Computed values

Ag2Zn5Al (I4/mmm), started as I4mm | r2SCAN-L | density of states within about 0.2 eV of the Fermi energy: 0.312 states/eV per atom
Nb2CoTa5 (Imm2) | GGA-PBEsol | density of states within about 0.2 eV of the Fermi energy: 0.966 states/eV per atom
KZnCoH6 (P312) | GGA-PBEsol | heat of formation: -0.16 eV per atom
Si20H46N2O2Zn2 (P-1) | LDA (remark: doubtful) | CBM effective mass: 1.47 m_e
Ag2AuSb4 (C2/m), in the Ag2AuIn4 lattice | GGA-PBEsol | density of states within about 0.2 eV of the Fermi energy: 0.459 states/eV per atom
Yb3Ag2HgGe3 (Cm) | SevenNet-l3i5 (machine-learned potential) | compression modulus: 58 GPa
BaSrMnVO6 (F-43m) | TM (remark: doubtful) | density of states within about 0.2 eV of the Fermi energy: 0.235 states/eV per atom | spin polarisation in the vicinity of the Fermi level: -78.33 % | maximum local spin moment: 2.319 μ_B
Cu5Al4 (I4/mmm), -3% uniaxial strain along [100] | EAM (force field) | total energy per atom referenced to zero strain: 7.080 meV atom⁻¹ | uniaxial stress (tension positive): -6.145 GPa
Hg2Cd4S3Se3 (P3m1), -0.8% biaxial strain in the (0001) plane | B3LYP | computed VBM–CBM gap: 1.25 eV
RbCl2 (I4/mmm), +1.5% isotropic strain within the (110) plane | r2SCAN+D3(BJ) | computed minimum direct band gap: 2.729 eV
Rb2Ga2PbSn (P4mm) | TM (remark: doubtful) | optical reflectance for 589 nm light: 38.30 % | optical extinction coefficient at a wavelength of 589 nm: 1.831
infinite-layer NdNiO2 | r²SCAN | net spin moment: 1.00 μB per atom